According to rev-vdW-DF2, *CH₃CCCCH₂ → *CH₃CCCCH + *H over Mo(110) (remark: not checked against measurements) has a ΔE of reaction with adsorbates at infinite separation of -0.72 eV.
According to r2SCAN+rVV10//rev-vdW-DF2, the surface reaction CH₂* + O* ⟶ CH* + OH* on the Ru(10-15) slab (remark: not checked against measurements) has a ΔE of reaction with adsorbates at infinite separation of -0.22 eV.